DFT results

- Cd3SSe2 [Cc, No. 9]: rVV10 (remark: doubtful: it includes the strain energy of another functional's geometry) heat of formation -0.6 eV per atom
- TiRhAl2 [P4/mmm, No. 123]: r²SCAN heat of formation -0.8 eV per atom
- ScCuSeTe [R-3m, No. 166]: GAM heat of formation -0.5 eV per atom
- Au2TiAl [P4/mmm, No. 123]: r2SCAN+D3(BJ) heat of formation -0.5 eV per atom
- Ga2Al2N3As [Cmm2, No. 35]: GGA-PBEsol heat of formation -0.6 eV per atom
- In3GaTe2Se2 [Cm, No. 8]: PBEsol+D3(BJ) (remark: doubtful: it includes the strain energy of another functional's geometry) heat of formation -0.3 eV per atom
- CaRhO6I [P312]: RPA@r2SCAN heat of formation -1.3 eV per atom
- Cd7S5SeTe [R3m, No. 160]: r²SCAN (remark: doubtful: it includes the strain energy of another functional's geometry) heat of formation -0.6 eV per atom
- TiIrZnCu [F-43m]: GGA-PBEsol heat of formation -0.3 eV per atom
- ordered Cr4Al0.5In0.5 [P-1, No. 2]: SCAN (remark: not the ground state; doubtful: it includes the strain energy of another functional's geometry) heat of formation 0.1 eV per atom
- Sr2Ga3Ge [Pmm2]: HSE heat of formation -0.6 eV per atom
- MgLu2SnO6 [R-3, No. 148]: DFT-LDA heat of formation -3.1 eV per atom
- ZrMoSi6 [P4/mmm, No. 123]: BEEF-vdW heat of formation 0.1 eV per atom
- Ni2Ag2SnSb [P4mm, No. 99]: r²SCAN heat of formation 0.1 eV per atom
- Sc2IrPd [P4/mmm, No. 123]: rMS-RPBEl heat of formation -1.0 eV per atom
- Ba2SrLa3N3O3 [Cm]: r2SCAN+D3(BJ) heat of formation -2.2 eV per atom
- Pt5Cd [C2/m, No. 12]: GGA-PBEsol heat of formation -0.1 eV per atom
- NbGeAs [I4mm]: GGA-PBEsol heat of formation -0.5 eV per atom
- La4BiAsSb2 [P2/m, No. 10]: PET-OMAD-S (machine-learned potential) heat of formation -1.1 eV per atom
- ZrVSn [P4/nmm, No. 129]: revTPSS (remark: doubtful: it includes the strain energy of another functional's geometry) heat of formation -0.4 eV per atom
- CaScCu2Ga2 [P-3m1]: DFT-LDA heat of formation -0.5 eV per atom
- Ta2WSiC4 [P3m1]: DFT-LDA (remark: doubtful: it includes the strain energy of another functional's geometry) heat of formation 0.2 eV per atom
- ordered Rb0.75Na0.25I2 [Cm, No. 8]: HSE (remark: doubtful: it includes the strain energy of another functional's geometry) heat of formation -1.1 eV per atom
- Li2YBiTe4 [P2/m, No. 10]: r²SCAN heat of formation -1.1 eV per atom
- Li2HgSiSSe3 [Cm, No. 8]: PBEsol+D3(BJ) (remark: doubtful: it includes the strain energy of another functional's geometry) heat of formation -0.7 eV per atom
- Cs2KRbAu2P2 [Pm]: RPA@r2SCAN heat of formation -0.5 eV per atom
- Hf2ZnGa [P4/mmm, No. 123]: PET-MAD-S 1.6 (machine-learned potential) heat of formation -0.4 eV per atom
- CaYCu4 [F-43m, No. 216]: HSE heat of formation -0.1 eV per atom
- MgLaAuP2 [P3m1, No. 156]: GGA-PBEsol heat of formation -1.0 eV per atom
- Ir2InCd [P4/mmm, No. 123]: MACE-MPA-0 (machine-learned potential) heat of formation 0.1 eV per atom
- NaLaSe2 [R-3m, No. 166]: MS0 heat of formation -1.9 eV per atom
- Al2Ga2P2AsSb [Pmm2, No. 25]: PET-OMAD-S (machine-learned potential) heat of formation -0.3 eV per atom